## rock salt AlN with Mg on 25% of the cation sites and W on 8.33% of the cation sites, stress-free, one quasi-random Al32Mg12W4N48 cell
HSE06 on r2SCAN+rVV10 geometries results
remark: not checked against measurements
highest occupied level relative to that of the wurtzite phase, aligned at the anions: -0.61 eV
conduction-band offset relative to the wurtzite phase, aligned at the anions: -0.17 eV

## Li-doped zincblende Zn0.67Mg0.33O (4.17% cation substitution) with charge-compensating vacancies on 2.08% of the O sites, σ = 0, single SQS configuration, Zn30Mg16Li2O47
HSE06 on r2SCAN+rVV10 geometries results
remark: not checked against measurements
highest occupied level relative to that of the wurtzite phase, aligned at the anions: 0.06 eV
conduction-band offset relative to the wurtzite phase, aligned at the anions: -0.16 eV

## layered hexagonal (held flat) AlN with Be on 8.33% of the cation sites and Ti on 8.33% of the cation sites, stress-free, one quasi-random Al40Be4Ti4N48 cell
HSE06 on r2SCAN+rVV10 geometries results
remark: not checked against measurements
highest occupied level relative to that of the wurtzite phase, aligned at the anions: 1.09 eV
conduction-band offset relative to the wurtzite phase, aligned at the anions: 0.21 eV

## ZB GaN containing 12.5% strontium and 12.5% germanium (cation basis), σ = 0, single SQS configuration, Ga36Sr6Ge6N48
HSE06 on r2SCAN+rVV10 geometries results
remark: not checked against measurements
highest occupied level relative to that of the wurtzite phase, aligned at the anions: -0.14 eV
conduction-band offset relative to the wurtzite phase, aligned at the anions: 0.00 eV